| Compound | Case | Functional | Remark | C_Q(¹⁷O) [MHz] |
|---|---|---|---|---|
| InGaZnO4 in the amorphous state | O atom (bonded to 3 In and 1 Ga; 2.90 Å from the defect) at an O vacancy holding one H (charge -1; as H on metal; the missing O was bonded to 1 In, 2 Ga and 1 Zn; nearest metals Ga at 1.8 Å, Ga at 2.1 Å, In at 2.3 Å, Zn at 2.4 Å and In at 3.7 Å) | LAK on r2SCAN geometries | such values missed their lab check; a learned potential made the glass; metals trap two of the electrons, and in HSE06 such forms are almost never as stable as charge +1 | -3.61 |